Ge3Si2C [P3m1], +2.4% biaxial strain in the (11-20) plane by PET-OMat-S (machine-learned potential) → E_strained − E_unstrained 11.74 meV atom⁻¹, mean in-plane stress (negative in compression) 4.043 GPa
ordered In0.2Ga0.2Al0.6P [Imm2], -1% biaxial strain in the (001) plane by PBEsol → E_strained − E_unstrained 1.628 meV atom⁻¹, mean in-plane stress (negative in compression) -1.238 GPa
In2Al2N3Sb [Pm], -1.5% biaxial strain in the (100) plane by PET-OMat-S (machine-learned potential) → E_strained − E_unstrained 4.812 meV atom⁻¹, mean in-plane stress (negative in compression) -3.078 GPa
ordered Mg0.2Zn0.8Se0.4Te0.6 [I-4m2], -2.4% uniaxial strain along [001] by PBEsol → E_strained − E_unstrained 1.800 meV atom⁻¹, σ (uniaxial, tension positive) -0.867 GPa
ordered In0.5Al0.5P0.5As0.5 [R3m], -1% biaxial strain in the (0001) plane by r2SCAN → E_strained − E_unstrained 2.465 meV atom⁻¹, mean in-plane stress (negative in compression) -1.634 GPa
Ba5SSe4 [Immm], +2.4% uniaxial strain along [010] by LDA → E_strained − E_unstrained 6.080 meV atom⁻¹, σ (uniaxial, tension positive) 2.318 GPa
B2 CoAl [Pm-3m], +3% biaxial strain in the (111) plane, other dimensions held by MACE-MPA-0 (machine-learned potential) → E_strained − E_unstrained 27.45 meV atom⁻¹, mean in-plane stress (negative in compression) 11.60 GPa
MgTiN2 [R-3m], +3% biaxial strain in the (0001) plane, other dimensions held by PBEsol → E_strained − E_unstrained 29.19 meV atom⁻¹, mean in-plane stress (negative in compression) 15.44 GPa
chalcopyrite MgSnP2, +1.2% uniaxial strain along [110] by PBEsol → E_strained − E_unstrained 0.729 meV atom⁻¹, σ (uniaxial, tension positive) 0.781 GPa
SrCaAl2Si2O8F2 [C2], -1.5% biaxial strain in the (010) plane by PBEsol → E_strained − E_unstrained 4.123 meV atom⁻¹, mean in-plane stress (negative in compression) -4.064 GPa
InGaSTe [P-3m1], -1.5% biaxial strain in the (0001) plane by PBEsol+D3 → E_strained − E_unstrained 3.561 meV atom⁻¹, mean in-plane stress (negative in compression) -1.331 GPa
Ra2AsI [R-3m], -3% uniaxial strain along [11-20], other dimensions held by r2SCAN → E_strained − E_unstrained 5.980 meV atom⁻¹, σ (uniaxial, tension positive) -1.417 GPa
ordered In0.5Ga0.5YN2 [R3m], +1.2% uniaxial strain along [11-20] by PET-OMAD-S+D3(BJ) (machine-learned potential) → E_strained − E_unstrained 0.880 meV atom⁻¹, σ (uniaxial, tension positive) 1.489 GPa
CuHg2InTe4 [Cm], +3.6% biaxial strain in the (010) plane, other dimensions held by vdW-DF → E_strained − E_unstrained 20.29 meV atom⁻¹, mean in-plane stress (negative in compression) 2.268 GPa
Mg2CdHg4S7 [R3m], +0.5% biaxial strain in the (0001) plane by PET-MAD-S 1.6+D3(BJ) (machine-learned potential) → E_strained − E_unstrained 0.335 meV atom⁻¹, mean in-plane stress (negative in compression) 0.433 GPa
CaMg2Sb2 [P-3m1], +1.5% uniaxial strain along [11-20], other dimensions held by SG4 → E_strained − E_unstrained 1.527 meV atom⁻¹, σ (uniaxial, tension positive) 1.191 GPa
TaV2SiC4 [P3m1], +2% biaxial strain in the (10-10) plane, other dimensions held by PET-OMat-S (machine-learned potential) → E_strained − E_unstrained 12.85 meV atom⁻¹, mean in-plane stress (negative in compression) 8.202 GPa
Rb3K3TeS2Se3 [R3], +1.5% uniaxial strain along [1-100], other dimensions held by r2SCAN → E_strained − E_unstrained 0.741 meV atom⁻¹, σ (uniaxial, tension positive) 0.430 GPa
Pt5Au [P4/mmm], -1.2% biaxial strain in the (001) plane by HSE06 (remark: doubtful) → E_strained − E_unstrained 3.080 meV atom⁻¹
ordered PbSnSe0.5Te1.5 [R3m], +1% biaxial strain in the (0001) plane by r²SCAN+SOC → E_strained − E_unstrained 1.270 meV atom⁻¹, mean in-plane stress (negative in compression) 0.623 GPa
Al3P2As [I-4m2], +0.5% biaxial strain in the (001) plane by SCAN → E_strained − E_unstrained 0.413 meV atom⁻¹, mean in-plane stress (negative in compression) 0.658 GPa
Ba2MnZn2As2O2 [I4/mmm], +1% biaxial strain in the (001) plane, other dimensions held by PET-OMat-S (machine-learned potential) → E_strained − E_unstrained 2.149 meV atom⁻¹, mean in-plane stress (negative in compression) 1.662 GPa
Nb3CuAu2Zn6 [Cmmm], -3.6% uniaxial strain along [010], other dimensions held by vdW-DF2 (remark: doubtful) → E_strained − E_unstrained 9.331 meV atom⁻¹
wurtzite BeO [P63mc], +1% uniaxial strain along [1-100] by Tersoff (force field) → E_strained − E_unstrained 1.010 meV atom⁻¹, σ (uniaxial, tension positive) 4.392 GPa